Simulation summary

Task: estimate the DFT (r2SCAN) result for cubic MgIr2Ga (Fm-3m).
Answer: mean Bader basin volume (Mg) 4.5 Å³, mean Bader basin volume (Ir) 20.6 Å³ and mean Bader basin volume (Ga) 10.4 Å³